Calculated properties

| Compound | Symmetry | System | Method | Remark | WF [eV] |
|---|---|---|---|---|---|
| Zr3Fe2Cu | - | (110) film, about 9 Å thick, with Zn for the outermost Cu | PBEsol | - | 4.1 |
| LaYRuCu | #216 | (110)-oriented surface, 12.2 Å thick layer | HSEsol+SOC | - | 3.0 |
| Sr3Zn3Ga | #2 | (010)-oriented surface, 11.1 Å thick layer | HSE06 | - | 2.4 |
| Pd3Au8 | #12 | (001)-oriented surface, 9.9 Å thick layer | PBEsol | - | 5.2 |
| PdAuIn2 | P4/mmm | (110) surface, 9.4 Å film | BEEF-vdW | doubtful: the k-mesh, or the interpolation on it, may be too coarse | 4.5 |
| Y2IrGe | #11 | (100)-oriented surface, 10.7 Å thick layer | LDA | - | 3.8 |
| BaMgAg2In | #119 | (100)-oriented surface, 4.5 Å thick layer | HSE06 | - | 2.8 |
| MoCoNi2 | - | thin (001)-oriented layer, ~8 Å thick ({0001} of the parent hexagonal lattice) | r2SCAN | - | 5.1 |
| Hf8C2N3 | C2/m | (100) surface, 10.5 Å film | r2SCAN | - | 4.9 |
| ThOsSi3 | I4mm | (100) surface, 10.5 Å film | MS-PBEl | - | 4.0 |
| Hf3Pd5 | P4/mmm | (110) surface, 4.8 Å film | WC | - | 4.0 |
| RhPt2Pd8 | #12 | (001)-oriented surface, 11.8 Å thick layer | r2SCAN | - | 4.9 |
| Au3Ag2In | Pmmn | (100) surface, 9.6 Å film | HISS | - | 4.8 |
| CeRh2Ge2 | #139 | (100)-oriented surface, 6.2 Å thick layer | HSE06 | doubtful | 3.9 |
| Ti2TaNi | #123 | (110)-oriented surface, 6.3 Å thick layer | r2SCAN | - | 4.3 |
| SiTe | - | Al substituting for Si in a sheet, 1 in 18 | HSE06 | doubtful | 4.4 |
| Y3ScAl4 | #123 | (110)-oriented surface, 4.9 Å thick layer | AM05 | - | 2.5 |
| Ba2MgAu6Si | #166 | (11-20)-oriented surface, 6.7 Å thick layer | r2SCAN | - | 4.1 |
| SrIrNiZn | #160 | (11-20)-oriented surface, 4.2 Å thick layer | PBEsol | - | 4.0 |
| TiRh2 | #62 | (001)-oriented surface, 15.6 Å thick layer | HSE06 | - | 4.4 |
| RuPtNi2 | #123 | (110)-oriented surface, 5.6 Å thick layer | PBEsol | - | 5.2 |
| Ge3C | Imm2 | (010) surface, 11.8 Å film | PBEsol | - | 4.7 |
| MgScGa | #62 | (001)-oriented surface, 8.3 Å thick layer | r2SCAN | - | 4.0 |
| Fe7Co | #187 | (11-20)-oriented surface, 6.1 Å thick layer | PBEsol | doubtful | 4.2 |